DFT results

- one Nb atom filling a single Ti vacancy 1.3 Å beneath the Al-terminated (110) facet of Al3Ti: r2SCAN+rVV10 on rescaled rev-vdW-DF2 geometries (remark: the same calculation in rev-vdW-DF2 missed its lab check on pure metals) Nb_Ti defect formation energy with chemical potentials from solid Nb and solid Ti -0.17 eV, segregation energy ΔE_seg referenced to a like site 4.0 Å beneath the surface (negative values favour this site) -0.03 eV
- Pd substituting for one Al atom in the outermost atomic layer of Al-terminated θ-CuAl2(001), relaxed Pd position: off-site: BEEF-vdW on rescaled rev-vdW-DF2 geometries (remark: the same calculation in rev-vdW-DF2 missed its lab check on pure metals) Pd_Al defect formation energy with chemical potentials from solid Pd and solid Al -0.86 eV, segregation energy ΔE_seg referenced to a like site 4.7 Å beneath the surface (negative values favour this site) -0.06 eV
- single Mo-for-Ti substitution 4.2 Å deep in the Si-terminated C49-TiSi2(021) slab, axes a < c < b: BEEF-vdW on rescaled rev-vdW-DF2 geometries (remark: the same calculation in rev-vdW-DF2 missed its lab check on pure metals; the real surface would probably be partly covered by its own adatoms) Mo_Ti defect formation energy with chemical potentials from solid Mo and solid Ti 0.86 eV, segregation energy ΔE_seg referenced to a like site 4.5 Å beneath the surface (negative values favour this site) -0.09 eV
- isolated As impurity on an outermost-layer site of the (100) surface of ferromagnetic Ni: RPBE on rescaled rev-vdW-DF2 geometries (remark: the same calculation in rev-vdW-DF2 missed its lab check on pure metals) As_Ni defect formation energy with chemical potentials from gas-phase AsH3 minus 3/2 H2 for As and the ferromagnetic elemental solid for Ni -1.97 eV, segregation energy ΔE_seg referenced to a like site 5.2 Å beneath the surface (negative values favour this site) -1.17 eV
- substitutional Ti on one Al site 2.9 Å below the Al-terminated NiAl(100) surface: rev-vdW-DF2 (remark: this method missed its lab check on pure metals; the clean slab may be magnetic) Ti_Al defect formation energy with chemical potentials from solid Ti and solid Al 0.33 eV
- Zr substituted for one Ti atom 4.2 Å below the TiN(100) surface: r2SCAN+rVV10 on rescaled rev-vdW-DF2 geometries (remark: the same calculation in rev-vdW-DF2 missed its lab check on pure metals) Zr_Ti defect formation energy with chemical potentials from solid Zr and solid Ti 0.56 eV
- Ga in place of one Ti atom 0.4 Å below the Si/Ti-terminated TiSi(210) surface, axes b < c < a: RPBE on rescaled rev-vdW-DF2 geometries (remark: the same calculation in rev-vdW-DF2 missed its lab check on pure metals) ΔE_sub (Ga from GaH3(g) − 3/2 H2(g), Ti to Ti(s)) 0.38 eV, segregation energy ΔE_seg referenced to a like site 5.1 Å beneath the surface (negative values favour this site) -1.92 eV
- one Ta atom filling a single Si vacancy 5.4 Å beneath the Sc-terminated (010) facet of ScSi, axes labelled so that c < a < b: RPBE on rescaled rev-vdW-DF2 geometries (remark: the same calculation in rev-vdW-DF2 missed its lab check on pure metals; run without spin, though it may be magnetic) Ta_Si defect formation energy with chemical potentials from solid Ta and solid Si 3.76 eV
- substitutional Sn at a top-layer Si site of Ni/Si-terminated NiSi(010), lattice parameters b < a < c: BEEF-vdW on rescaled rev-vdW-DF2 geometries (remark: the same calculation in rev-vdW-DF2 missed its lab check on pure metals) substitutional defect formation energy with chemical potentials from solid α-Sn and solid Si -0.55 eV, segregation energy ΔE_seg referenced to a like site 5.0 Å beneath the surface (negative values favour this site) -1.94 eV
- Pd substituting for one Co atom at a depth of 0.9 Å in Co/Si-terminated CoSi(100): r2SCAN+rVV10 on rescaled rev-vdW-DF2 geometries (remark: the same calculation in rev-vdW-DF2 missed its lab check on pure metals; the slab may have a lower magnetic state; the clean slab may be magnetic) formation energy of substitutional Pd on the Co site, referenced to solid Pd and ferromagnetic solid Co 0.00 eV
- Mg substituting for one Ru atom 2.3 Å beneath the stepped Ru(10-15) surface: RPBE on rescaled rev-vdW-DF2 geometries (remark: the same calculation in rev-vdW-DF2 missed its lab check on pure metals) Mg_Ru defect formation energy with chemical potentials from solid Mg and solid Ru 0.34 eV, segregation energy ΔE_seg referenced to a like site 3.9 Å beneath the surface (negative values favour this site) -0.10 eV
- Ir substituting for one Si atom at a depth of 5.1 Å in Si/Ti-terminated Ti5Si3(0001): RPBE on rescaled rev-vdW-DF2 geometries (remark: the same calculation in rev-vdW-DF2 missed its lab check on pure metals; run without spin, though it may be magnetic) Ir_Si defect formation energy with chemical potentials from solid Ir and solid Si 0.67 eV